Calculated properties

With TPSS, we obtain for ZnNiY2 (Fm-3m) a mean density of states in a window of roughly ±0.4 eV centred on E_F of 0.703 states/eV per atom.
With r2SCAN+SOC, we obtain for chlorine substituting for carbon in TiHf4C2N3 (Immm) (on 1 of 6 sublattice sites) a mean density of states in a window of roughly ±0.4 eV centred on E_F of 0.327 states/eV per atom.
With r2SCAN+SOC, we obtain for gallium substituting for arsenic in Y4AsTe3 (Cmmm) (on 1 of 4 sublattice sites) a mean density of states in a window of roughly ±0.4 eV centred on E_F of 0.406 states/eV per atom.
Calculations on titanium substituting for vanadium in a sheet of V2PtS6 (on 1 of 6 sublattice sites) with r²SCAN yield a mean density of states in a window of roughly ±0.4 eV centred on E_F of 0.223 states/eV per atom.
With rVV10, we obtain for antimony substituting for tellurium (site 2 of 3) in Pt3VSe5Te3 (P3m1) (on 1 of 9 sublattice sites) a mean density of states in a window of roughly ±0.4 eV centred on E_F of 0.450 states/eV per atom, a degree of spin polarisation around E_F of 43.70 %, a M_tot per cell of 4.632 Bohr magnetons and a highest spin magnetic moment among all atomic sites of 1.696 Bohr magnetons.
With r²SCAN, we obtain for Sr4Au2O (I4/mmm) a mean density of states in a window of roughly ±0.4 eV centred on E_F of 0.485 states/eV per atom.
With DFT-LDA, we obtain for As substituting for S in Zr3SSe4Te (P3m1) (1 in 4) (remark: doubtful: the average over energy may be far from the value at the Fermi level itself, and can even change the other way) a mean density of states in a window of roughly ±0.4 eV centred on E_F of 0.187 states/eV per atom.
With r²SCAN, we obtain for a neutral cobalt-on-molybdenum antisite defect in AlPtCo5Mo (Amm2) (32-atom supercell) (remark: doubtful) a mean density of states in a window of roughly ±0.4 eV centred on E_F of 0.899 states/eV per atom, a degree of spin polarisation around E_F of -44.86 %, a M_tot per cell of 26.34 Bohr magnetons and a highest spin magnetic moment among all atomic sites of 1.911 Bohr magnetons.
With r2SCAN+rVV10, we obtain for a neutral tellurium monovacancy (site 2 of 3) in V2W2S5Te3 (P3m1) (36-atom supercell) a mean density of states in a window of roughly ±0.4 eV centred on E_F of 0.291 states/eV per atom, a degree of spin polarisation around E_F of 9.36 %, a M_tot per cell of 6.022 Bohr magnetons and a highest spin magnetic moment among all atomic sites of 1.216 Bohr magnetons.
With r²SCAN, we obtain for neutral interstitial boron in Nb6TaC3N4 (Cm) (42-atom supercell) a mean density of states in a window of roughly ±0.4 eV centred on E_F of 0.354 states/eV per atom.
With PBEsol+SOC, we obtain for Al2CuCo2 (I4/mmm) a mean density of states in a window of roughly ±0.4 eV centred on E_F of 0.739 states/eV per atom, a highest spin magnetic moment among all atomic sites of 1.206 Bohr magnetons and a maximum magnitude of the site-projected orbital moment of 0.043 Bohr magnetons.
Calculations on Al4NiIrRu2 (R-3m) with r²SCAN yield a mean density of states in a window of roughly ±0.4 eV centred on E_F of 0.184 states/eV per atom.